Computed values

germanium (space group #227), ordered substitutional alloy with Ti occupying 1/16 of the Ge sites, charge-neutral Ge₁₅Ti cell with F-43m symmetry, sheared on the (111) plane in the [11-2] direction, remaining stresses relaxed to zero by r²SCAN => distance between the Ge-Ge neighbours that the load stretches most (at 17.5% shear strain) 2.524 Å, distance between the Ge-Ge neighbours that the load stretches most (at 21% shear strain) 2.540 Å, distance between the Ge-Ge neighbours that the load stretches most (at 24.5% shear strain) 2.559 Å, distance between the Ge-Ge neighbours that the load stretches most (at 26.2% shear strain) 2.569 Å